{"compound": "baddeleyite-type hafnium(IV) oxide", "system": "W_i, charge -1, spin 1/2, about C1 symmetry, nucleus: W with 5 O at 2.11 to 2.28 Å and 2 Hf at 2.55 to 2.58 Å, part of the defect and with the most spin", "method": "PBEsol on HSE06 geometries", "remark": "transition-metal guests' couplings missed their lab check; much of the isotropic part may be the PAW potential's error; the PAW potential made test molecules' isotropic parts too large; the orbital term is left out, and may be large; the isotropic part lacks core polarization", "isotropic ¹⁸³W hyperfine coupling a [MHz]": 1.64}